Within a collision-limit estimate on ωB97M-V//PBE0-D3(BJ), the gas-phase reaction Ti(NMe2)3(NSi2H6) → Ti(NMe2)3 + NSi2H6 (NSi2H6: disilylamido) (remark: not checked against measurements; unsure, as CCSD(T) disagrees) is found to have a log10 of an upper bound on the high-pressure rate constant in s⁻¹ (200 °C) of -25.8, a log10 of an upper bound on the high-pressure rate constant in s⁻¹ (300 °C) of -17.8 and a log10 of an upper bound on the high-pressure rate constant in s⁻¹ (400 °C) of -12.3.

Within a collision-limit estimate on PBE0-D3(BJ), the gas-phase reaction GaMeF2 → GaMeF + F (remark: not checked against measurements) is found to have a log10 of an upper bound on the high-pressure rate constant in s⁻¹ (200 °C) of -40.0, a log10 of an upper bound on the high-pressure rate constant in s⁻¹ (300 °C) of -30.0 and a log10 of an upper bound on the high-pressure rate constant in s⁻¹ (400 °C) of -23.0.